HSE predicts that Br6In2KLa (R3, rhombohedral) (remark: without LO-TO splitting) has a highest optical phonon frequency at Γ of 152 cm^-1.
r2SCAN+rVV10 gives AlCoH2O4 (Cm, monoclinic) a Γ-point frequency of the computational cell's topmost phonon branch of 3257 cm^-1 and an energy of mixing ΔE_mix (reference states: HCoO2 and HAlO2, both in space group Cmc21) of 0.664 meV per atom.
GGA-PBEsol gives AgKTe (P63/mmc, hexagonal) an average volume per atom of 30.9 Å3/atom.
r²SCAN gives KNa2Sc3Se6 (Cm, monoclinic) (remark: doubtful) a CBM effective mass of 0.86 m_0.
HSE predicts that HgMg3SeTe3 (P3m1) has a frequency of the lowest Γ-point optical mode (negative values denote imaginary frequencies) of 24.11 cm^-1.
HSE gives AlAsN2Ti4 (P-6m2, hexagonal) a near-Fermi-level density of states (DOS, window half-width ≈ 0.2 eV) of 0.333 states/eV per atom.
GGA-PBEsol predicts that AuZn3 (P63/mmc, hexagonal) has a near-Fermi-level density of states (DOS, window half-width ≈ 0.2 eV) of 0.223 states/eV per atom.
GGA-PBEsol predicts that NaHgBiS4 (I-4) (remark: doubtful) has a direction-averaged optical dielectric constant of 6.779 and a long-wavelength refractive index n∞ averaged over polarisation directions of 2.604.